ωB97M-V//ωB97X-D3(BJ) run on dissociation of gaseous C2F5⁺ into C2F4 and F⁺, parent molecule: pentafluoroethyl radical (remark: not checked against measurements) finished: energy change on dissociation at 0 K = 11.40 eV
ωB97M-V//ωB97X-D3(BJ) run on the gas-phase dissociation SbO2(OH)⁺ → SbO2 + OH⁺ (remark: not checked against measurements) finished: energy change on dissociation at 0 K = 4.83 eV
ωB97M-V//ωB97X-D3(BJ) run on reaction AlH2(OH)⁺(g) → AlH2⁺(g) + OH(g) (remark: not checked against measurements) finished: energy change on dissociation at 0 K = 2.14 eV
ωB97M-V//ωB97X-D3(BJ) run on NH2 neutral loss (BCl(NH2)⁻ → BCl⁻, gas phase) (remark: not checked against measurements) finished: energy change on dissociation at 0 K = 4.86 eV
ωB97M-V//ωB97X-D3(BJ) run on reaction HfBr2⁺(g) → HfBr⁺(g) + Br(g) (remark: not checked against measurements; spin-contaminated) finished: energy change on dissociation at 0 K = 3.88 eV
ωB97M-V//ωB97X-D3(BJ) run on the gas-phase dissociation TiF3(OH)⁻ → TiF2(OH)⁻ + F (remark: not checked against measurements) finished: energy change on dissociation at 0 K = 6.26 eV
ωB97M-V//ωB97X-D3(BJ) run on the gas-phase dissociation AlH2(PH3)⁺ → AlH(PH3)⁺ + H (remark: not checked against measurements) finished: energy change on dissociation at 0 K = 3.47 eV
ωB97M-V//ωB97X-D3(BJ) run on gas-phase dissociation hmds⁻ → (CH3)2SiNSi(CH3)3⁻ + CH3, parent molecule: bis(trimethylsilyl)aminyl radical (remark: not checked against measurements) finished: energy change on dissociation at 0 K = 3.80 eV
ωB97M-V//ωB97X-D3(BJ) run on gas-phase dissociation Hf(OtBu)4⁺ → Hf(OtBu)3⁺ + OtBu (remark: not checked against measurements) finished: energy change on dissociation at 0 K = 2.34 eV
ωB97M-V//ωB97X-D3(BJ) run on gas-phase dissociation BMe2(O2CH)⁺ → BMe(O2CH) + CH3⁺ (remark: not checked against measurements) finished: energy change on dissociation at 0 K = 3.37 eV
ωB97M-V//ωB97X-D3(BJ) run on the gas-phase dissociation Rh(NO)⁻ → Rh⁻ + NO (remark: not checked against measurements; unsure, as CCSD(T) disagrees; an atom's spin-orbit lowering may be too small) finished: energy change on dissociation at 0 K = 1.99 eV
ωB97M-V//ωB97X-D3(BJ) run on reaction MgCl(NH2)⁺(g) → MgCl⁺(g) + NH2(g) (remark: not checked against measurements) finished: energy change on dissociation at 0 K = 2.27 eV
ωB97M-V//ωB97X-D3(BJ) run on IrO2Cl2⁻(g) → IrO2Cl(g) + Cl⁻(g) (remark: not checked against measurements; unsure, as CCSD(T) disagrees) finished: energy change on dissociation at 0 K = 2.02 eV
ωB97M-V//ωB97X-D3(BJ) run on reaction IrBr4⁺(g) → IrBr3⁺(g) + Br(g) (remark: not checked against measurements; a ground state's spin is unsure) finished: energy change on dissociation at 0 K = 2.05 eV
ωB97M-V//ωB97X-D3(BJ) run on the gas-phase dissociation MgH(NHMe)⁻ → Mg(NHMe)⁻ + H (remark: not checked against measurements) finished: energy change on dissociation at 0 K = 2.04 eV
ωB97M-V//ωB97X-D3(BJ) run on gas-phase dissociation TaCl4(OSiMe3)⁺ (in loosely held pieces) → TaCl4⁺ + OSiMe3 (remark: not checked against measurements) finished: energy change on dissociation at 0 K = 2.80 eV
ωB97M-V//ωB97X-D3(BJ) run on dissociation of gaseous MoCl3⁺ into MoCl2 and Cl⁺ (remark: not checked against measurements) finished: energy change on dissociation at 0 K = 7.81 eV
ωB97M-V//ωB97X-D3(BJ) run on the gas-phase dissociation C7F8⁻ → C7F7⁻ (SMILES F[C](F)c1c(F)c(F)c(F)c(F)c1F) + F, parent molecule: octafluorotoluene (remark: not checked against measurements) finished: energy change on dissociation at 0 K = 4.20 eV
ωB97M-V//ωB97X-D3(BJ) run on reaction RuI(CO)3⁺(g) → Ru(CO)3⁺(g) + I(g) (remark: not checked against measurements) finished: energy change on dissociation at 0 K = 1.78 eV
ωB97M-V//ωB97X-D3(BJ) run on gas-phase dissociation GeCp2⁺ (in loosely held pieces) → GeCp + Cp⁺ (remark: not checked against measurements) finished: energy change on dissociation at 0 K = 3.88 eV
ωB97M-V//ωB97X-D3(BJ) run on gas-phase dissociation Bi(NMe2)3⁺ → Bi(NMe2)2⁺ + NMe2 (remark: not checked against measurements) finished: energy change on dissociation at 0 K = 1.25 eV
ωB97M-V//ωB97X-D3(BJ) run on dissociation of ReOCl2⁻ into ReOCl⁻ and Cl in the gas phase (remark: not checked against measurements) finished: energy change on dissociation at 0 K = 4.14 eV
ωB97M-V//ωB97X-D3(BJ) run on gas-phase dissociation Si(nPr)Cl2⁺ → Si(nPr)Cl + Cl⁺ (remark: not checked against measurements) finished: energy change on dissociation at 0 K = 9.40 eV
ωB97M-V//ωB97X-D3(BJ) run on dissociation of TeI3⁻ into TeI2⁻ and I in the gas phase (remark: not checked against measurements) finished: energy change on dissociation at 0 K = 1.59 eV
ωB97M-V//ωB97X-D3(BJ) run on SiCl3(NCO)⁻(g) → SiCl2(NCO)(g) + Cl⁻(g) (remark: not checked against measurements) finished: energy change on dissociation at 0 K = 1.90 eV
ωB97M-V//ωB97X-D3(BJ) run on the gas-phase dissociation GeOBr2⁺ → GeOBr + Br⁺ (remark: not checked against measurements) finished: energy change on dissociation at 0 K = 4.36 eV
ωB97M-V//ωB97X-D3(BJ) run on dissociation of PtO(OH)2⁻ into Pt(OH)2⁻ and O in the gas phase (remark: not checked against measurements) finished: energy change on dissociation at 0 K = 3.16 eV
ωB97M-V//ωB97X-D3(BJ) run on the gas-phase dissociation SnMe2(OMe)2⁺ → SnMe(OMe)2⁺ + CH3 (remark: not checked against measurements) finished: energy change on dissociation at 0 K = 1.22 eV
ωB97M-V//ωB97X-D3(BJ) run on the gas-phase dissociation RuClBr⁻ → RuCl + Br⁻ (remark: not checked against measurements) finished: energy change on dissociation at 0 K = 2.76 eV
ωB97M-V//ωB97X-D3(BJ) run on gas-phase dissociation SiI(OMe)⁻ → Si(OMe)⁻ + I (remark: not checked against measurements) finished: energy change on dissociation at 0 K = 3.52 eV
ωB97M-V//ωB97X-D3(BJ) run on gas-phase dissociation acac⁺ (rearranged) → CH3CCHC(O)CH3⁺ + O, parent molecule: the neutral radical of the acetylacetonato ligand (remark: not checked against measurements) finished: energy change on dissociation at 0 K = 4.61 eV
ωB97M-V//ωB97X-D3(BJ) run on the gas-phase dissociation NbBr⁻ → Nb⁻ + Br (remark: not checked against measurements; includes a large, rough spin-orbit shift; a ground state's spin is unsure; an atom's spin-orbit lowering may be too small) finished: energy change on dissociation at 0 K = 4.24 eV